DFT results

Crystal  Symmetry  Case  Method  Remark  Result
gas-phase reaction Hf(CH3O)3Cp + SiH(NH2)3 → HfH(CH3O)3 + Si(NH2)3(cyclo[CHCHCHCHCH])  -  second reactant: a molecular model of a hydride on nitride; surface modeled: silicon nitride  transition-state theory with Eckart tunneling on PBE0-D3(BJ)//ωB97X-D3(BJ)  not checked against measurements; another of the model's groups binds in the highest saddle, which may lie too low  log10 of the rate constant in cm³ molecule⁻¹ s⁻¹ (100 °C, high-pressure limit) -29.7; log10 of the rate constant in cm³ molecule⁻¹ s⁻¹ (200 °C, high-pressure limit) -27.0; log10 of the rate constant in cm³ molecule⁻¹ s⁻¹ (300 °C, high-pressure limit) -25.2; log10 of the rate constant in cm³ molecule⁻¹ s⁻¹ (400 °C, high-pressure limit) -23.9
uncovered (110) face of molybdenum  -  Sn atom (bonded to 4 Mo of the surface) of reacted SnCl4 (split into Sn (on Mo) and 4 × Cl (on Mo)), adsorption density 0.89 nm⁻²  r2SCAN ΔSCF on r2SCAN+rVV10 geometries  its lab check passed, but had no case like this; its calibration, in a metal, may not carry over; other products may be lower  core-level Sn 3d5/2 binding energy (from the Fermi level, calibrated to one measured line) 484.10 eV
gaseous NiCl2(NCMe)  -  name: (acetonitrile)dichloronickel  ωB97M-V//ωB97X-D3(BJ)  spin-contaminated  change in the cation's energy on relaxing from the neutral's geometry -0.47 eV
amorphous indium gallium zinc oxide with an atomic ratio of In:Ga:Zn = 1:4:1  -  Zn atom (bonded to 4 O; to 5 O without the defect; 2.92 Å from the defect) at interstitial H (charge -1; as a hydroxyl; nearest metals Ga at 2.6 Å, In at 2.7 Å, In at 2.8 Å, In at 2.9 Å and Zn at 2.9 Å)  HSE06 on r2SCAN geometries  such values missed their lab check; a learned potential made the glass; metals trap two of the electrons, and in HSE06 such forms are almost never as stable as charge +1; includes a lasting rearrangement of the glass  quadrupole coupling C_Q of ⁶⁷Zn 21.4 MHz
dissociation of adsorbed Ti(NH3)I into adsorbed Ti(NH2)I and H on the N/Ti-terminated TiN(100) surface  -  -  r2SCAN+rVV10//rev-vdW-DF2  this method puts whole depositions too far uphill  reaction energy (each species adsorbed separately) -0.91 eV
the reaction Ru(EtCp)(dmpd)* → Ru(CH3C(CH)CHC(CH2)CH3)(EtCp)* + H* on Ru(0001) precovered with 1.3 (EtCp) per nm²  -  1.59 nm² cell, dmpd: 2,4-dimethylpentadienyl  harmonic transition-state theory on r2SCAN+rVV10//rev-vdW-DF2  the same calculation in rev-vdW-DF2 missed its lab check on clean surfaces' barriers; the barrier may be too high, as the path starts above the reactants' lowest state; may be too fast, as any rise to the separated fragments isn't counted  log10 of the forward rate constant in s⁻¹ (200 °C) 7.5; log10 of the forward rate constant in s⁻¹ (300 °C) 8.3; log10 of the forward rate constant in s⁻¹ (400 °C) 8.9
gamma-InSe  R3m  Si on Se's site, on the 3a site with 3 In neighbours at a mean 2.65 Å  HSE06  a further charge may be stable  highest stable charge 0.00 e; lowest stable charge -1 e
gas-phase ion-pair formation e⁻ + Si(OH)2(OEt) → Si(OH)(OEt)⁺ + OH⁻ + e⁻  -  -  B2GP-PLYP-D3(BJ)//ωB97X-D3(BJ)  not checked against measurements  thermochemical threshold energy at 0 K 10.21 eV